Calculated properties

[r²SCAN+rVV10] SiH3(NMe2) adsorbed on bare β-Ga2O3(010), coverage 0.73 × 10¹⁴ cm⁻², molecular state (remark: not checked against measurements; the surface is metastable, as it has a lower form; at best metastable, as a reacted form is lower in r2SCAN+rVV10): binding energy to the surface (negative if bound) = -2.58 eV
[r2SCAN meta-GGA] In-Zn-O in the amorphous phase (In:Zn at. ratio 1:3), Zn atom (bonded to 4 O; to 5 O without the defect; 2.59 Å from the defect) at interstitial H (charge +1; as a hydroxyl; nearest metals Zn at 2.5 Å, Zn at 2.5 Å, Zn at 2.6 Å, Zn at 2.6 Å and Zn at 2.6 Å) (remark: not checked against measurements; a learned potential made the glass; includes a lasting rearrangement of the glass; without the cell's charged background, about 0.2 eV higher per unit of positive charge; with the core hole its sign may differ): initial-state Zn 1s core-level binding energy shift relative to the Zn average in the defect-free film = -0.07 eV, defect-induced initial-state shift in the Zn 1s binding energy of the same atom = 0.30 eV
[rev-vdW-DF2//r²SCAN+rVV10] TiN(100) (clean surface), tricarbonyl(trimethylenemethane)ruthenium adsorbed on a full inhibitor layer of 1,2,4-triazole (bound by triazole → C2H2N3* + ½ H2; 5.6 per nm²), A = 1.78 nm² per cell (remark: not checked against measurements): adsorption energy of the intact molecule, negative when bound = -0.54 eV
[scalar-relativistic r²SCAN] an isolated pair of neutral Al and Zn atoms, lowest electronic state found, spin-unrestricted: ⟨S²⟩ value at R = 0.5 Å = 0.76, ⟨S²⟩ value at R = 0.6 Å = 0.76, ⟨S²⟩ value at R = 0.7 Å = 1.52, ⟨S²⟩ value at R = 0.8 Å = 3.75, ⟨S²⟩ value at R = 0.9 Å = 3.75, ⟨S²⟩ value at R = 1 Å = 3.75
[RPBE on rescaled r²SCAN geometries] TiSi (Pnma), N migration by the interstitial mechanism (remark: not checked against measurements): migration energy Em along [010] excluding zero-point energy = 0.94 eV, migration energy Em along [010] including r2SCAN ZPE = 0.94 eV
[DD-PBE0] substitutional N at the O site in a-InGaZnO with In:Ga:Zn = 1:3:2, O site originally coordinated by Ga (1.82 Å) and three Zn (1.99, 2.00 and 2.02 Å) (remark: a learned potential made the glass; not checked against measurements, and a related check on crystals missed; one site in one model): reaction energy Er for occupying the vacant O site from ½N2 (charge state going from 0 to -1, electron chemical potential at the CBM, negative if downhill) = -0.54 eV, reaction energy Er for occupying the vacant O site from ½N2 (charge state going from +2 to -1, electron chemical potential at the CBM, negative if downhill) = -1.87 eV
[r²SCAN+rVV10] rock salt GaN with Be on 2.08% of the cation sites and O on 2.08% of the anion sites, stress-free, one quasi-random Ga47BeN47O cell (remark: not checked against measurements): a-axis lattice constant = 4.207 angstrom
[ωB97M-V without VV10//ωB97X-D3(BJ)] gaseous SiPhF3, name: trifluoro(phenyl)silane: permanent electric dipole moment = 3.16 D
[B2GP-PLYP-D3(BJ)//ωB97X-D3(BJ)] the gas-phase ion-pair formation e⁻ + SiBrI → SiBr⁺ + I⁻ + e⁻ (remark: not checked against measurements): thermochemical threshold at 0 K = 7.21 eV
[harmonic transition-state theory on r²SCAN+rVV10//rev-vdW-DF2] AlH(CH3)Cl* dissociation to Al(CH3)Cl* + H* on the IrAl(110) surface exposing both Al and Ir (remark: the same calculation in rev-vdW-DF2 missed its lab check on barriers; no saddle was found on the path): base-10 logarithm of the per-site reverse rate constant in s⁻¹ at 300 °C and unit coverages = 11.9, log10 of the reaction probability per gas-surface collision at 300 °C = 0.0
[r²SCAN+rVV10] unsupported 6-cation-layer HfO2 (101) slab cleaved from the tetragonal P42/nmc phase, indexed to lattice parameters 3.6, 3.6 and 5.2 Å, clean slab, each 45 Å² surface cell containing 1 O vacancy and 2 Y on outermost-layer Hf sites (remark: not checked against measurements; the doped film is only metastable): average effective coordination number of Y = 6.4, average bond length around yttrium = 2.338 angstrom, average Bader effective charge of Y = 2.26 e, Y–Y nearest-neighbour separation = 3.50 angstrom, shortest Y–vacancy distance d(Y–V_O) = 4.05 angstrom, change in bond vectors far from the dopant atoms (mean) = 0.02 angstrom
[HSE06 hybrid DFT] defect complex of an oxygen vacancy and an added nitrogen atom near the a-Al2O3/a-InGaZnO4 heterointerface, 2.5 Å deep in a-InGaZnO4, measured from interface 2 (remark: one site in one model; a metastable level; includes a wider rearrangement of the stack; this method missed its lab check): E(0/-1) − EV, with EV of amorphous InGaZnO4 = 1.29 eV
[rev-vdW-DF2//r²SCAN+rVV10] bare iridium(111), RuO4 adsorbed, A = 1.02 nm² per cell (remark: this method missed its lab check on desorption; a lower, reacted state exists): adsorption energy of the intact molecule, negative when bound = -2.81 eV
[DFT (PBEsol)] polar orthorhombic (Pca21) ZrO2 with Gd on 6.25% of the cation sites and compensating vacancies on 1.56% of the O sites, (001) film at +1% biaxial strain, one quasi-random Zr30Gd2O63 cell (remark: not checked against measurements): a-axis lattice constant = 5.315 angstrom, b-axis length = 5.128 angstrom, lattice parameter c = 5.079 angstrom
[PBEsol on r²SCAN+rVV10 geometries] TiO2 with a rutile-type crystal structure, (110) film strained 50% of the way to the lattice of SnO2, space group Ima2, the ideal rutile cell's axes a ≤ b (remark: this method missed its lab check): aa component of the electronic dielectric tensor = 7.16, high-frequency dielectric constant along b = 7.16, c-axis electronic dielectric constant = 8.14
[DFT (PBEsol)] Ta vacancy on CuAl2-structured Ta2Si(211) with Si termination, most stable of the surface-atom displacements tried in the original surface cell (remark: the same calculation in r2SCAN missed its lab check on pure metals' adatoms; a lower path may exist; a lower form of the defect may exist; this form of the face wouldn't be stable in equilibrium): migration energy barrier in the [-111] direction = 4.56 eV, sum of formation and migration energies for diffusion along [-111], stoichiometric composition at 300 °C = 6.07 eV
[PBEsol on r²SCAN+rVV10 geometries] ferroelectric orthorhombic (Pca2_1) Hf0.5Zr0.5O2(111) sandwiched between short-circuited N-terminated VN(111) electrodes, 6 cation layers, ordered alloy, rock-salt VN strained to match the film, abrupt interfaces, single domain, polarization referenced to cubic fluorite (remark: not checked against measurements; the electrode is strained by up to 6.9%; an electrode reconstructed): electric field in the film perpendicular to the interfaces (positive in the polarisation direction) = -0.8 MV/cm
[transition-state theory on HSE06-D3(BJ)//r²SCAN+rVV10] amorphous Al2O3 with 7.2 OH per nm², WF6 adsorbed on a full inhibitor layer of acetic acid (bound by AcOH + OH* → C2H3O2* + H2O; 5.4 per nm²), less one molecule per cell,, 1.11 nm² cell, gas at 10 Pa (remark: not checked against measurements; one patch of a glass that a learned potential made; the reference layer relaxed to a lower form; the slab has a lower form; with estimated vibrations): log10 of the equilibrium fractional coverage by the intact molecule at 400 °C, ignoring reactions = -8.1
[r2SCAN meta-GGA] Ga-doped monoclinic ZrO2 (P21/c) with Ga on 12.5% of cation sites and charge-compensating vacancies on 3.12% of O sites, epitaxially strained to the (111) plane of the polar phase at -2% biaxial strain, in its own lowest-energy orientation, single Zr28Ga4O62 SQS (remark: not checked against measurements; the monoclinic phase is strongly distorted): mean strain-clamped static permittivity, electronic plus ionic = 21.9, εr,⊥ (static, clamped), long axis ~55° and twofold axis ~55° to the film's normal, normal within its acute angle = 20.7, average high-frequency dielectric constant ε∞ = 4.69, smallest principal value of εr^S (static) = 16.5, intermediate principal static dielectric constant at constant strain = 21.6, greatest principal value of the static relative permittivity tensor at zero strain change = 27.6
[r2SCAN meta-GGA] monoclinic (P21/c) HfO2 with Ti on 6.25% of the cation sites, clamped to the polar phase's (001) plane at +1% biaxial strain, in its own lowest orientation, one quasi-random Hf30Ti2O64 cell (remark: not checked against measurements): mean strain-clamped static permittivity, electronic plus ionic = 19.7, ε⊥ at constant strain (long axis ∥ film normal, twofold axis in the film plane) = 16.2, average high-frequency dielectric constant ε∞ = 4.70, smallest principal value of εr^S (static) = 15.7, intermediate principal static dielectric constant at constant strain = 21.7, greatest principal value of the static relative permittivity tensor at zero strain change = 21.8
[HSE06 on r²SCAN geometries] In-Ga-O in the amorphous phase (In:Ga at. ratio 1:2), O atom (bonded to 2 In and 2 Ga; 2.80 Å from the defect) at interstitial H (charge +1; as a hydroxyl; nearest metals Ga at 2.4 Å, Ga at 2.5 Å, In at 2.6 Å, In at 2.9 Å and In at 3.1 Å) (remark: such values missed their lab check; a learned potential made the glass): C_Q (e²qQ/h) of ¹⁷O = -1.30 MHz
[harmonic transition-state theory on rev-vdW-DF2] reaction CH2CHCC(a) → CHCHCC(a) + H(a) on PtSi(011), Si termination, b < a < c axis convention (remark: this method missed its lab check on barriers): base-10 logarithm of the per-site reverse rate constant in s⁻¹ at 300 °C and unit coverages = 1.4
[harmonic transition-state theory on rev-vdW-DF2] AlHF(ads) → AlF(ads) + H(ads) on Al-terminated RuAl(100) (remark: this method missed its lab check on barriers): lg(k_fwd/s⁻¹) at 200 °C = 5.0, lg(k_fwd/s⁻¹) at 300 °C = 6.4, lg(k_fwd/s⁻¹) at 400 °C = 7.4, base-10 logarithm of the per-site reverse rate constant in s⁻¹ at 300 °C and unit coverages = 10.9
[PBEsol + Boltzmann transport with a constant mean free path] ZnLiGe (P-6m2), cell and coordinates from the r²SCAN meta-GGA (remark: the same calculation in r2SCAN missed its lab check; so anisotropic that a polycrystal's value can lie far from the mean): normal Hall coefficient at 295 K (low field along a, negative for n-type conduction) = 10.3 ×10⁻¹⁰ m³/C, normal Hall coefficient at 295 K in a weak magnetic field parallel to c (negative for n-type conduction) = 4.56 ×10⁻¹⁰ m³/C, orientationally averaged weak-field ordinary Hall coefficient at 295 K = 8.40 ×10⁻¹⁰ m³/C